Simulation summary

Sn$_4$AgMg$_5$ (space group P4/mmm, tetragonal), (110) facet, slab thickness = 9.4 Å / HSE06 (remark: doubtful) / density of states within about 0.2 eV of the Fermi level: 0.324 states/eV per atom
Ga$_4$Ba$_3$Si$_2$ (space group C2/m, monoclinic) / HSE06 / density of states within about 0.2 eV of the Fermi level: 0.350 states/eV per atom
YScTe4 (space group C2/c) / PET-MAD-S 1.6 (machine-learned potential) / volume: 31.9 Å³/atom
RuMo$_2$TiN$_4$ (space group P$\bar{3}$m1, trigonal), (11$\bar{2}$0) facet, slab thickness = 7.1 Å / GAM / work function: 3.98 eV
HfS$_2$ (space group Fd$\bar{3}$m, cubic), (001) facet, slab thickness = 12.8 Å / HSE06 / electron affinity: 4.92 eV
HgSb$_2$ (space group I4$_1$/amd, tetragonal), (110) facet, slab thickness = 8.2 Å / PET-OMat-S (machine-learned potential) / surface energy: 0.04 J/m2
TaRh (space group Pmma) / r2SCAN-L (remark: doubtful: it includes the strain energy of another functional's geometry) / formation energy: -0.43 eV/atom
GaAuCa$_2$ (space group Fm$\bar{3}$m, cubic), (110) facet, slab thickness = 7.6 Å / PBEsol / theoretical band gap: 0.00 eV
In$_5$ZnCa (space group P4/mmm, tetragonal), hafnium replacing calcium (Hf$_{Ca}$), 1/4 substitution / r2SCAN / lattice constant a: 4.747 Å / lattice constant c: 7.548 Å / mean distance from the doped site to its 14 nearest neighbours: 3.335 Å / change in volume per atom: -2.386 %
Ag6InAl (space group P4/mmm), neutral Al vacancy, 32-atom cell, from the pure elements / HSE06 (remark: doubtful: it includes the strain energy of another functional's geometry) / formation energy: 0.79 eV
Pt$_3$YAs (space group I4mm, tetragonal) / r2SCAN / volume: 18.3 Å³/atom
Ba3LaO4 (space group P-1), N substituting for O (next to 4 Ba and 2 La), 1 in 16 / HSE06 / density of states within about 0.4 eV of the Fermi level: 0.180 states/eV per atom